Bi₂SSn₂Te₄ in Cm, #8 / r²SCAN / crystallographic density D_x 6.471 g/cm^3 / mean nearest-neighbor separation 2.893 Å / a 14.06 Å / cell parameter along the b axis 6.202 Å / unit-cell edge length c 9.945 Å / lattice angle β of the conventional cell 134.9 degrees
Cl₆CsInK₂ in R3̄, #148 / HSE / crystallographic density D_x 2.539 g/cm^3 / mean nearest-neighbor separation 2.755 Å / a 8.076 Å / unit-cell edge length c 18.71 Å / avg. distance from K to its 6 NNs 3.205 Å / avg. distance from Cs to its 6 NNs 3.456 Å
CdMg₃Te₄ in Pmm2, #25 / r²SCAN / crystallographic density D_x 4.230 g/cm^3 / mean nearest-neighbor separation 2.803 Å / a 4.592 Å / cell parameter along the b axis 9.174 Å / unit-cell edge length c 6.483 Å / average nearest-neighbor distance at the 4-coordinate Mg site 2.799 Å
As₆Ga₇N in R3m, #160 / r²SCAN / crystallographic density D_x 5.352 g/cm^3 / mean nearest-neighbor separation 2.342 Å / a 3.912 Å / unit-cell edge length c 66.82 Å / average distance from the Ga site to the atoms in its nearest-neighbour shell 2.391 Å
PtRhSnZn in Pmmm, #47 / r²SCAN / crystallographic density D_x 12.87 g/cm^3 / mean nearest-neighbor separation 2.737 Å / a 3.642 Å / cell parameter along the b axis 4.087 Å / unit-cell edge length c 4.177 Å / average nearest-neighbor distance at the 12-coordinate Sn site 2.810 Å
C₄Si₂VW in P3m1, #156 / r²SCAN / crystallographic density D_x 6.276 g/cm^3 / mean nearest-neighbor separation 1.912 Å / a 3.096 Å / unit-cell edge length c 10.81 Å / average nearest-neighbor distance at the 4-coordinate V site 1.953 Å
W3MoSe8 in P-6m2 / r2SCAN+rVV10 / crystallographic density D_x 8.567 g/cm^3 / mean nearest-neighbor separation 2.530 Å / a 3.301 Å / unit-cell edge length c 26.27 Å / average nearest-neighbor distance at the 3-coordinate Se site 2.530 Å
HfSeTe in C2/m, #12 / r2SCAN+D3(BJ) / crystallographic density D_x 7.535 g/cm^3 / mean nearest-neighbor separation 2.736 Å / a 14.51 Å / cell parameter along the b axis 3.870 Å / unit-cell edge length c 6.682 Å / lattice angle β of the conventional cell 115.2 degrees
PdPtTa₂ in Cmmm, #65 / r²SCAN / crystallographic density D_x 17.12 g/cm^3 / mean nearest-neighbor separation 2.797 Å / a 5.614 Å / cell parameter along the b axis 8.195 Å / unit-cell edge length c 2.797 Å / average nearest-neighbor distance at the 12-coordinate Ta site 2.834 Å
CdMgO₂ in P6₃/mmc, #194 / r²SCAN / crystallographic density D_x 4.446 g/cm^3 / mean nearest-neighbor separation 1.942 Å / a 3.486 Å / unit-cell edge length c 11.97 Å / average nearest-neighbor distance at the 2-coordinate Mg site 1.812 Å
CaCs₂Te₂ in Ibam, #72 / r²SCAN / crystallographic density D_x 3.676 g/cm^3 / mean nearest-neighbor separation 3.371 Å / a 8.442 Å / cell parameter along the b axis 15.48 Å / unit-cell edge length c 7.755 Å / average nearest-neighbor distance at the 2-coordinate Te site 3.054 Å
MgHfPtZn in F-43m, -1.5% biaxial strain in the (001) plane / r²SCAN / crystallographic density D_x 11.48 g/cm^3 / mean nearest-neighbor separation 2.793 Å / minimum first-shell distance around Hf 2.793 Å / longest center-to-vertex distance in the Hf coordination polyhedron 2.793 Å / strain perpendicular to the (001) plane 2.309 %